First-principles data

| compound | space group | functional | result |
|---|---|---|---|
| Na2CoMnO4 | Imma | r2SCAN | calculated Eg^dir 0.47 eV |
| GdMoN₂S | Cmcm | PBE | magnetic moment 0.00 μ_B/atom |